Computed values

[PW91] Na4SSe [Amm2], on the lattice of Ag4SSe: computed smallest direct gap = 1.766 eV
[PBEsol] HfSi2 [Fddd]: formation energy = -0.6 eV per atom